With r²SCAN+SOC, we obtain for an indium dopant on a niobium site (site 2 of 2) in NbSe₂ (niobium diselenide) in P6₃/mmc, no. 194 (1 in 12) (remark: doubtful: it includes the strain energy of another functional's geometry) a substitutional energy of 3.1 eV.
With rVV10, we obtain for a bismuth dopant on a tellurium site (site 2 of 2) in Pt₃SSe₃Te₂ in Cm, no. 8 (1 in 12) a substitutional energy of 0.1 eV.
With SevenNet-l3i5 (machine-learned potential), we obtain for a zinc dopant on a cobalt site in zirconium cobalt silicide Zr₆CoSi₂ in P31m, no. 157 (1 in 6) a substitutional energy of 0.9 eV.
With r²SCAN+SOC, we obtain for Zr substituting for Nb (12-fold site) in Nb5Se4 in I4/m (1 in 15) (remark: doubtful: it includes the strain energy of another functional's geometry) a substitutional energy of -0.3 eV.
Calculations on a sulfur dopant on a selenium site in GeSe₂ (germanium diselenide) in I4̄2d, no. 122 (1 in 32) with LDA (remark: doubtful: it includes the strain energy of another functional's geometry) yield a substitutional energy of -0.3 eV.
Calculations on a chromium dopant on a vanadium site in titanium vanadium silicide TiV₂Si₆ in C222, no. 21 (1 in 8) with PBEsol yield a substitutional energy of 0.6 eV.
Calculations on a tin dopant on a bismuth site (3-fold site) in Bi₂OS₂ in Cmc2₁, no. 36 (1 in 12) with MACE-MPA-0 (machine-learned potential) (remark: doubtful: it relaxed to a cell whose proportions differ from the given one's by over 8%) yield a substitutional energy of -0.1 eV.
Calculations on a chlorine dopant on a sulfur site (site 7 of 8) in titanium tin sulfide TiSn₃S₈ in P3m1, no. 156 (1 in 24) with r²SCAN+D3(BJ) yield a substitutional energy of 0.0 eV.
Calculations on I substituting for Cl (site 1 of 2) in Cs4AuHCl2 in P2/m (1 in 8) with MS-PBEl (remark: doubtful: it includes the strain energy of another functional's geometry) yield a substitutional energy of 0.7 eV.
With MACE-MPA-0 (machine-learned potential), we obtain for a carbon dopant on a nitrogen site (site 2 of 2) in tantalum tungsten nitride TaWN in P31m, no. 157 (1 in 9) a substitutional energy of 0.5 eV.
Calculations on a manganese dopant on an aluminum site in Pt-Al compound Pt₃Al in I4/mcm, no. 140 (1 in 8) with PET-OMat-S (machine-learned potential) yield a substitutional energy of 1.6 eV.
With SevenNet-l3i5 (machine-learned potential), we obtain for an arsenic dopant on a tin site in palladium tin phosphide Pd₆Sn₂P in P31m, no. 157 (1 in 12) a substitutional energy of 0.5 eV.